Compound & Symmetry & System & Method & Remark & Result \\
\hline
CoSi$_2$ & Fm$\bar{3}$m, #225 & fluorite-type structure, in hydrostatic tension & r2SCAN meta-GGA & - & stiffness of the softest long-wavelength acoustic mode at 12% mean linear strain 18.1 GPa \\
outward diffusion of O at the Ir(111) surface & - & the most weakly bound atom of an adsorbed layer of 10.3 O atoms/nm² (6 per cell), with the others left on the surface, from its most stable site up to 2.15 Å deep to that on the surface & r2SCAN+rVV10 on rescaled rev-vdW-DF2 geometries & not checked against measurements; the saddle leads to a state with a displaced host atom & overall activation energy (no ZPE) 0.49 eV \\
fluorine incorporated in place of oxygen in an amorphous In-Ga-O network (In-to-Ga ratio of 1 to 2) & - & at an O site originally bonded to Ga at 1.88 Å, Ga at 1.94 Å, Ga at 2.03 Å, Ga at 2.07 Å & DD-PBE0 & a learned potential made the glass; not checked against measurements; one site in one model; includes a lasting rearrangement of the glass & E$_c$ − ε(+/-) -0.15 eV \\
diamond cubic Si & Fd-3m & As on Si's site next to interstitial N, charge +1, spin 1/2, about C1 symmetry, nucleus: Si with 4 Si at 2.37 to 2.46 Å, 3.3 Å from the atom with the most spin & HSE06 hybrid DFT & this charge is never the stable one; the isotropic part lacks core polarization & A$_{iso}$(²⁹Si) -105 MHz; anisotropic ²⁹Si hyperfine constant b (A∥ = a + 2b) -4.26 MHz \\
amorphous In-Ga-Zn oxide (In:Ga:Zn = 5:1:6) & - & Ga atom (bonded to 4 O; 3.50 Å from the defect) at an O vacancy holding two H (charge 0; as two H on metals; the missing O was bonded to 3 In; nearest metals In at 2.0 Å, In at 2.4 Å, In at 2.5 Å, In at 2.6 Å and In at 3.1 Å) & r2SCAN meta-GGA & not checked against measurements; a learned potential made the glass; includes a lasting rearrangement of the glass; with the core hole its sign may differ & ΔE$_B$(Ga 1s, initial state) with respect to the pristine-film Ga average -0.27 eV; initial-state Ga 1s core-level binding energy shift relative to the same atom in the defect-free structure -0.10 eV \\
AlN & - & Tc incorporated on the Al sublattice (Tc$_\text{Al}$), charge 0, atom: N with 4 Al at 1.91 to 1.95 Å, 2.6 Å from the defect & r2SCAN ΔSCF & such values missed their lab check & N 1s core-level shift (CLS) referenced to the ideal bulk crystal 0.36 eV; initial-state contribution to the N 1s core-level shift relative to the perfect crystal 0.58 eV; final-state contribution to the N 1s core-level shift relative to the perfect crystal -0.22 eV \\
amorphous InGaZnO4 (cooled at 3 K/ps) & - & Ga atom (with a share of the trapped electrons; neighbours O at 1.88, 1.90 and 1.91 Å; nearest metal In at 2.66 Å; 3.06 Å from the defect) at interstitial H (charge -1; as a hydroxyl; nearest metals Ga at 2.4 Å, Zn at 2.5 Å, Zn at 2.9 Å, Zn at 2.9 Å and Ga at 3.1 Å) & r2SCAN meta-GGA & not checked against measurements; a learned potential made the glass; metals trap two of the electrons, and in HSE06 such forms are almost never as stable as charge +1; without the cell's charged background, about 0.2 eV higher per unit of positive charge; with the core hole its sign may differ & ΔE$_B$(Ga 1s, initial state) with respect to the pristine-film Ga average 0.06 eV; initial-state Ga 1s core-level binding energy shift relative to the same atom in the defect-free structure 0.29 eV \\
IrO$_2$ & P4$_2$/mnm, #136 & F$_\text{i}$ diffusion, in the fastest direction, along [001], under 1 bar of F2, as if the solution stayed dilute and no compound formed & r2SCAN + harmonic transition-state theory & not checked against measurements & base-10 logarithm of the permeability in atoms per meter per second at 100 °C -12.4; base-10 logarithm of the permeability in atoms per meter per second at 400 °C 1.3; base-10 logarithm of the permeability in atoms per meter per second at 800 °C 7.7 \\